Calculated properties

amorphous oxide of Ga and Zn in the atomic ratio 5:1, Ga atom (bonded to 4 O; 2.81 Å from the defect) at an O vacancy (charge 0; the missing O was bonded to 2 Ga and 1 Zn; nearest metals Ga at 1.4 Å, Ga at 1.6 Å, Zn at 2.3 Å, Ga at 2.8 Å and Ga at 3.2 Å) by DFT-r2SCAN (remark: not checked against measurements; a learned potential made the glass; with the core hole its sign may differ) → initial-state chemical shift of the Ga 1s binding energy from its mean in the defect-free film -0.02 eV, defect-induced initial-state shift in the Ga 1s binding energy of the same atom 0.11 eV